DFT results

With MACE-MPA-0 (machine-learned potential), we obtain for Si substituting for P (next to 3 Al and 1 Ga) in Ga2AlP2As in P3m1 (1 in 8) a substitution energy E_sub of 1.67 eV. Calculations on a tungsten-on-tantalum substitution (W_{Ta}) in half-Heusler RuTaSb (1-in-8 replacement) with SevenNet-l3i5 (machine-learned potential) yield a substitution energy E_sub of 1.81 eV.